First-principles data

| Formula | Symmetry | Case | Theory | Remark | Lowest optical phonon at the zone centre (negative if imaginary) [cm⁻¹] |
|---|---|---|---|---|---|
| Ta2CTe2 | R-3m | - | rVV10 | - | 74.23 |
| PdNiIn2 | Fm-3m | - | PBEsol | - | 98.51 |
| GdScO3 | Pnma | +1% uniaxial strain along [100] | rigid-ion Morse (force field) | - | 66.65 |
| FeC2N2S2 | C2/m | +0.75% uniaxial strain along [100] | rVV10 | not the ground state | 119.0 |